First-principles data

MACE-MPA-0 (machine-learned potential) gives Ta5NbO9Se3 [P31m] (remark: doubtful: it includes the strain energy of another functional's geometry) an energy of mixing from Ta2O3Se and Nb2O3Se in the P3m1 structure of -1.686 meV/atom.